DFT results

Within r²SCAN, tellurium substituting for niobium in tetragonal YNbO4 (25% Te doping) is found to have a net spin moment of the cell of 1 μB. Within BEEF-vdW, In substituting for Ag (next to 10 Ag and 2 Au) in Au2Ag7 [P-31m] (1 in 21) (remark: doubtful) is found to have a density of states within about 0.4 eV of the Fermi level of 0.309 states/eV per atom. Within HISS, aluminum substituting for gallium (next to 1 Ga, 1 S and 2 Te) in a sheet of Ga3TeSeS (16.7% Al doping) (remark: doubtful) is found to have an electron affinity of 3.39 eV. Within r²SCAN, In7Al28As12S2Sb21 [P1] (middle pair) is found to have a shortest distance between the two S atoms of 7.154 Å.